{"formula": "oxygen vacancy (V_O) in amorphous indium gallium zinc oxide with In:Ga:Zn = 3:1:1", "case": "Fermi level at the conduction band minimum, against ½O2", "xc": "r²SCAN", "remark": "a learned potential made the glass; not checked against measurements", "spread (σ) between samples of the lowest formation energy plus long-range migration barrier, charge +2 [eV]": 0.27}
{"formula": "interstitial hydrogen in amorphous indium gallium zinc oxide (In:Ga:Zn = 1:1:2)", "case": "Fermi level at the conduction band minimum, against ½H2", "xc": "r²SCAN", "remark": "a learned potential made the glass; the activation energy is too high, to judge by measurements", "spread (σ) between samples of the lowest formation energy plus long-range migration barrier, charge +1 [eV]": 0.08}
{"formula": "interstitial hydrogen in amorphous indium silicon zinc oxide (In:Si:Zn = 3:1:2)", "case": "Fermi level at the conduction band minimum, against ½H2", "xc": "HSE", "remark": "a learned potential made the glass; the activation energy is too high, to judge by measurements on In-Ga-Zn oxides", "spread (σ) between samples of the lowest formation energy plus long-range migration barrier, charge +1 [eV]": 0.08}
{"formula": "interstitial H in amorphous In-Sn-Zn oxide (In:Sn:Zn = 3:1:2)", "case": "Fermi level at the conduction band minimum, against ½H2", "xc": "r²SCAN", "remark": "a learned potential made the glass; the activation energy is too high, to judge by measurements on In-Ga-Zn oxides", "spread (σ) between samples of the lowest formation energy plus long-range migration barrier, charge +1 [eV]": 0.10}